| Formula | System | Method | Remark | Effective correlation energy U (charge +1) [eV] |
|---|---|---|---|---|
| a Si vacancy near the interface of SiO2 on Si(001) (model 3) | 4.8 Å into the Si from interface 2, at a site bonded to 4 Si | HSE06 hybrid DFT | one site in one model; a nearby site is lower; a lower state of another sort isn't counted; not converged with the cell's size; this method missed its lab check | 0.22 |